First-principles data

formula & symmetry & case & method & remark & result \\
\hline
Pb$_4$CdS$_5$ & No. 71 & (100) facet, 8.2 Å thick & HISS & doubtful: the cells may differ in a second way, such as a distortion that only some of them made, so their differences needn't come from the stated change & theoretical band gap 2.3 eV \\
Rh2MoO6 & P42/mnm & - & HSE06 & doubtful: it includes the strain energy of another functional's geometry & ΔE$_f$ -1.3 eV atom⁻¹ \\